Task: estimate the r2SCAN+rVV10 result for the reaction SiH4(g) → SiH3* + H* (dissociative adsorption) at the two atoms of one dimer (bare Si and bare Si) on otherwise hydrogen-terminated Si(001) 2x1 surface (2.36 nm² cell).
Answer: interatomic distance of the newly created Si-Si bond in the reaction product 2.35 Å and length of the newly formed H-Si bond in the product 1.49 Å

Q: What does BEEF-vdW on rescaled rev-vdW-DF2 geometries give for surface-bound atomic carbon on ruthenium (10-10) (1.4 C atoms/nm², most stable site) (remark: the same calculation in rev-vdW-DF2 missed its lab check on pure metals)?
A: The adsorption energy of carbon with respect to gaseous CH4 less 2 H2 (negative values are exothermic) is 1.58 eV.

Q: What does r2SCAN give for In replacing Cu at the peak of the γ-surface path for a 1/6[11-2] displacement on (111) in copper (Fm-3m) (remark: not checked against measurements)?
A: The segregation energy at the site closest to the fault plane (negative = bound) is -0.119 eV and the Δγ per 1% of sites (dilute random solution estimate) is -5.7 mJ/m².

Task: estimate the HSE06 (partly with r2SCAN force constants) + T-matrix and Boltzmann transport result for Ge on the Sb site (Ge_Sb) in cubic gallium(III) antimonide (charge -1, no free-carrier scattering) (remark: the same calculation in r2SCAN missed its lab check on dopants that give free carriers; the defect's scattering is probably a little low).
Answer: κ_lat(300 K) at a defect concentration of 1×10¹⁷ cm⁻³ 40.8 W/m·K, 300 K lattice thermal conductivity at a defect density of 1E18 cm-3 40.7 W/m·K, phonon thermal conductivity at 300 K and a defect density of 1 × 10¹⁹ cm⁻³ 40.1 W/m·K, lattice heat conductivity for 1 × 10²⁰ defects per cubic centimetre at 300 K 35.3 W/m·K and phonon thermal conductivity at 300 K and a defect density of 1 × 10²¹ cm⁻³ 20.0 W/m·K